Calculated properties

Q: What does SCAN+rVV10 give for neutral B in an interstitial position (B_i) in cubic Ba4Nb3O12Sc (space group Im-3m) (40-atom supercell, elemental reference states) (remark: doubtful: it includes the strain energy of another functional's geometry)?
A: The formation energy is 4.17 eV.

Task: estimate the MACE-MPA-0 (machine-learned potential) result for a neutral Nb vacancy in NbWMo2 (space group Fm-3m) (32-atom cell, from the pure elements).
Answer: formation energy 3.79 eV

Q: What does r2SCAN+rVV10 give for a neutral H interstitial in TiMn2Pt (space group P4/mmm) (32-atom cell, from the pure elements) (remark: doubtful: it includes the strain energy of another functional's geometry)?
A: The formation energy is -0.19 eV.

Q: What does r2SCAN+D4 give for a neutral Cd vacancy defect (Vac_Cd) (site 2 of 4) in trigonal ordered CdS0.75Se0.25 (space group P3m1) (32-atom supercell, elemental reference states) (remark: doubtful: it includes the strain energy of another functional's geometry)?
A: The formation energy is 3.97 eV.

Task: estimate the DFT (LDA) result for a neutral In vacancy (site 1 of 4) in In2AlP2As (space group P3m1) (48-atom cell, from the pure elements) (remark: doubtful: it includes the strain energy of another functional's geometry).
Answer: formation energy 3.27 eV

Task: estimate the MS-B86bl result for a neutral S vacancy (site 1 of 4) in TaNb2WS8 (space group Imm2) (24-atom cell, from the pure elements) (remark: doubtful: it includes the strain energy of another functional's geometry).
Answer: formation energy 2.94 eV

Task: estimate the DFT-PBEsol result for a neutral Mn-on-Rh antisite in Mn2IrRhCo2Al2 (space group P-4m2) (32-atom cell, from the pure elements) (remark: doubtful).
Answer: formation energy 0.84 eV

Q: What does r2SCAN-L give for a neutral Ni interstitial in Y2Ni4ZnAs3 (space group P-4m2) (30-atom cell, from the pure elements) (remark: doubtful: it includes the strain energy of another functional's geometry)?
A: The formation energy is 2.09 eV.

Task: estimate the r2SCAN+SOC result for a neutral Cu vacancy in NbRh2Cu (space group P4/mmm) (32-atom cell, from the pure elements).
Answer: formation energy 1.70 eV

Q: What does DFT-PBEsol give for a neutral O vacancy (site 2 of 3) in ZrTi2O6 (space group C2) (36-atom cell, from the pure elements)?
A: The formation energy is 6.00 eV.

Q: What does OFR2 give for neutral C in an interstitial position (C_i) in monoclinic Ge4IrRh3 (space group Pm) (32-atom supercell, elemental reference states) (remark: doubtful: it includes the strain energy of another functional's geometry)?
A: The formation energy is 1.95 eV.

Q: What does DFT-HSE06 give for a neutral I vacancy defect (Vac_I) in hexagonal Ca2IN (space group P63/mmc) (32-atom supercell, elemental reference states) (remark: doubtful: it includes the strain energy of another functional's geometry)?
A: The formation energy is 3.23 eV.

Task: estimate the rev-vdW-DF2 result for a neutral Ti vacancy defect (Vac_Ti) in hexagonal Al3RuTi2 (space group P63/mmc) (36-atom supercell, elemental reference states) (remark: doubtful: it includes the strain energy of another functional's geometry).
Answer: formation energy 2.60 eV

Q: What does DFT-PBEsol give for a neutral O vacancy defect (Vac_O) in cubic Hf4O (space group Pm-3m) (40-atom supercell, Hf-rich conditions)?
A: The formation energy is 0.34 eV.

Q: What does DFT (LDA) give for neutral antisite P on the As sublattice (P_As) (next to 3 Ga and 1 In) in monoclinic As3Ga2In3P2 (space group Cm) (30-atom supercell, elemental reference states) (remark: doubtful: it includes the strain energy of another functional's geometry)?
A: The formation energy is 0.04 eV.

Q: What does PET-OMAD-S (machine-learned potential) give for neutral antisite Cu on the Zn sublattice (Cu_Zn) (next to 10 Cu and 4 Zn) in tetragonal Cu4Zn3 (space group I4/mmm) (35-atom supercell, Zn-rich conditions)?
A: The formation energy is 0.45 eV.

Q: What does DFT-PBEsol give for a neutral Ba vacancy defect (Vac_Ba) (14-fold site) in hexagonal Al5Ba4CaSn (space group P-6m2) (33-atom supercell, elemental reference states)?
A: The formation energy is 1.92 eV.

Q: What does PET-OMat-S (machine-learned potential) give for a neutral Y vacancy defect (Vac_Y) in monoclinic Ca2Se4SrY (space group P2/m) (32-atom supercell, elemental reference states)?
A: The formation energy is 0.91 eV.

Q: What does PET-MAD-S 1.6 (machine-learned potential) give for a neutral Sc vacancy (next to 2 C and 4 N) in Sc5CN4 (space group I4/m) (30-atom cell, from the pure elements)?
A: The formation energy is 9.23 eV.

Task: estimate the PET-OMat-S (machine-learned potential) result for neutral antisite Hf on the Rh sublattice (Hf_Rh) in tetragonal GaHfRh2 (space group P4/mmm) (32-atom supercell, elemental reference states).
Answer: formation energy 2.46 eV

Q: What does WC give for a neutral Cu vacancy (site 3 of 3) in Pd3Cu5 (space group Cmmm) (32-atom cell, Pd-rich) (remark: doubtful: it includes the strain energy of another functional's geometry)?
A: The formation energy is 1.46 eV.

Q: What does DFT-PBEsol give for a neutral Cl vacancy defect (Vac_Cl) (site 2 of 2) in monoclinic BrCl2Cs4H (space group P2/m) (32-atom supercell, elemental reference states)?
A: The formation energy is 4.30 eV.

Q: What does DFT-PBEsol give for a neutral F vacancy in Cs2NaWF6 (space group Fm-3m) (30-atom cell, from the pure elements)?
A: The formation energy is 5.50 eV.

Q: What does MACE-MPA-0 (machine-learned potential) give for neutral antisite Ru on the W sublattice (Ru_W) (site 1 of 3) in orthorhombic ordered W0.75Mo0.25Ru3 (space group Pmm2) (32-atom supercell, elemental reference states)?
A: The formation energy is 0.38 eV.